When InGaPAs (Pmm2, orthorhombic) ((3+3) SL) is calculated with r2SCAN, the average distance from Ga to its 4 nearest neighbors is 2.441 Å.
We ran PBEsol on InGaAl2O6 (Cm, monoclinic) ((1+1) SL) and found that its average distance from Ga to its 4 nearest neighbors is 1.843 Å and its average distance from In to its 4 nearest neighbors is 2.119 Å.
When In2AlGaN4 (Pm, monoclinic) ((2+2) SL) is calculated with PBEsol, the average distance from Ga to its 4 nearest neighbors is 1.955 Å and the average distance from Al to its 4 nearest neighbors is 1.917 Å.
We ran PBE on In2Ga2Sb3As (Cm, monoclinic) ((1+1) SL) and found that its average distance from Ga to its 4 nearest neighbors is 2.690 Å and its average distance from In to its 4 nearest neighbors is 2.784 Å.
When In2AlGaAs2P2 (Pmm2, orthorhombic) ((1+1) SL) is calculated with PBEsol, the average distance from Ga to its 4 nearest neighbors is 2.432 Å.